Computed values

r2SCAN+rVV10 on rescaled r2SCAN geometries predicts that one B atom captured by the Nb monovacancy in NbSi2 (niobium disilicide) [P6222] (nearest neighbors of B: 4 Si) (remark: not checked against measurements) has an E_b of interstitial B to the vacancy (no ZPE, E_b > 0 for attraction) of 0.60 eV and a trapping energy of interstitial boron at the vacancy (positive if trapping is favourable, including r2SCAN zero-point energy) of 0.59 eV.